Simulation summary

crystal  system  theory  remark  result
an O vacancy holding one H in amorphous Ga-Zn oxide (Ga:Zn = 2:1)  charge -1, with H bonded to Zn at 1.69 Å, Ga at 1.75 Å, and 2.48 Å from the nearest O  DFT (r2SCAN)  a learned potential made the glass; this method's wavenumbers just missed their lab check  highest harmonic vibrational frequency of H 1558 cm⁻¹; Bader charge of H -0.49 e
low-cristobalite SiO2(101) carrying 4.9 single silanol (≡Si–OH) sites per nm²  etch step (*CH2)(*O)2SiF + HF(g) + HF(g) → (*CH2)(*O)SiF2 + *OH + HF(g) (HF breaking the Si-O back bond, with a second HF as the proton's relay; CH2 in place of one of the site's O neighbours), 1.63 nm² supercell  HSE06-D3(BJ)//r2SCAN+rVV10  -  computed E_gap (thin slab, incl. surface states, before reaction) 7.75 eV; pre-reaction highest occupied energy level of the slab with respect to vacuum -9.10 eV; position of the slab's lowest empty level prior to reaction, with the vacuum level set to zero -1.35 eV; computed band gap of the thin slab at the transition state, including surface states 7.58 eV; computed thin-slab band gap including surface states after the reaction step and removal of any gaseous product 7.60 eV; vacuum-aligned highest occupied level of the product slab, free of gaseous products -8.98 eV
hydroxylated monoclinic HfO2(-111), with 2.3 terminal OH and 2.3 bridging OH per nm², after adsorbing 0.8 HF per nm²  removal of one surface atom as H2O(g), 1.31 nm² cell  rev-vdW-DF2//r2SCAN+rVV10  not checked against measurements; an upper bound  minimum removal energy over the sites sampled, any ligands coming from the surface 1.31 eV
pristine surface of amorphous InGaZnO4  surface Ga atom (bonded to 4 O, and to O of the adsorbate; 1.6 Å below the adsorbate-free surface's top heavy atom) beside reacted H2O (split into OH (on Ga and In) and H (on O)), surface coverage 0.86 nm⁻²  HSE06 ΔSCF on r2SCAN+rVV10 geometries  its lab check passed, but had no case like this; one small patch, and a learned potential made the glass; other products may be lower  binding energy offset of the gallium 2p3/2 photoemission peak from the substrate's own peak 1.08 eV
amorphous Si2N2O with 1.7 NH2, 3.4 OH and 3.4 NH per nm²  reaction O-H* + BCl3 → O-BCl2* + HCl, 1.18 nm² cell, gas at 10 Pa  transition-state theory on optB88-vdW//r2SCAN+rVV10  not checked against measurements; its edge-sharing tetrahedra may be unusually reactive; one patch of a glass that a learned potential made; the adsorbed by-product has given its proton to another atom; the slab has a lower form  Arrhenius desorption energy E_des of the gaseous product, T = 250 °C 0.58 eV; log10 of the desorption rate constant of the gaseous product in s⁻¹ at 250 °C 10.3
pair of neutral V and Ba atoms in vacuum  lowest electronic state found, head-on collision, vs. center-of-mass energy  scalar-relativistic ωB97M-V  not checked against measurements  apsis of the collision at 1 eV 2.148 angstrom; apsis of the collision at 3 eV 1.944 angstrom; apsis of the collision at 10 eV 1.678 angstrom; apsis of the collision at 30 eV 1.416 angstrom; apsis of the collision at 100 eV 1.121 angstrom; apsis of the collision at 300 eV 0.868 angstrom
amorphous In2O3  In atom (bonded to 7 O; 3.45 Å from the defect) at an O vacancy holding two H (charge +2; as one H on metal and a hydroxyl; the missing O was bonded to 4 In; nearest metals In at 2.1 Å, In at 2.5 Å, In at 2.8 Å, In at 2.9 Å and In at 3.5 Å)  LAK on r2SCAN geometries  such values missed their lab check, which had only other elements; a learned potential made the glass  ¹¹⁵In quadrupole coupling C_Q (eQV_zz/h) 102 MHz
gaseous Nb(NH2)5  name: pentaamidoniobium  ωB97M-V//ωB97X-D3(BJ)  -  Nb 4d contribution to the orbital occupied by the extra electron at the optimized anion geometry 84 %; H 1s contribution to the orbital occupied by the extra electron at the optimized anion geometry 12 %; share of the attached electron's orbital in the relaxed anion not accounted for by the isolated atoms' occupied shells 4 %; rms radius of the anion orbital holding the extra electron after geometry relaxation 1.4 angstrom